crystal	case	method	remark	long-range migration barrier from the lowest-energy site, charge state +1 [eV]
interstitial H in amorphous In-Ge oxide (In:Ge = 5:1)	155-atom sample no. 6	HSE	a learned potential made the glass; the activation energy is too high, to judge by measurements on In-Ga-Zn oxides	1.23
interstitial H in amorphous In-W-Zn-O with an In:W:Zn atomic ratio of 3:1:2	155-atom model no. 5	HSE06 (relaxed in HSE06)	a learned potential made the glass; the activation energy is too high, to judge by measurements on In-Ga-Zn oxides	1.29
H at an interstitial site in amorphous In-Si oxide (In:Si = 5:1 at. ratio)	155-atom model no. 6	HISS	a learned potential made the glass; the activation energy is too high, to judge by measurements on In-Ga-Zn oxides	1.81
H at an interstitial site in amorphous In-Hf oxide (In:Hf = 5:1 at. ratio)	155-atom model no. 1	r²SCAN	a learned potential made the glass; the activation energy is too high, to judge by measurements on In-Ga-Zn oxides	1.37
H at an interstitial site in amorphous In-W oxide (In:W = 5:1 at. ratio)	165-atom model no. 6	r²SCAN	a learned potential made the glass; the activation energy is too high, to judge by measurements on In-Ga-Zn oxides	1.44
interstitial H in amorphous In-Si-Zn-O with an In:Si:Zn atomic ratio of 3:1:2	145-atom model no. 3	HISS	a learned potential made the glass; the activation energy is too high, to judge by measurements on In-Ga-Zn oxides	1.16
H at an interstitial site in amorphous Sn-Zn oxide (Sn:Zn = 1:1 at. ratio)	155-atom model no. 6	DD-PBE0	a learned potential made the glass; the activation energy is too high, to judge by measurements on In-Ga-Zn oxides	1.24
interstitial H in amorphous In-Ga-Zn-O with an In:Ga:Zn atomic ratio of 3:1:1	168-atom model no. 2	HISS	a learned potential made the glass; the activation energy is too high, to judge by measurements	1.38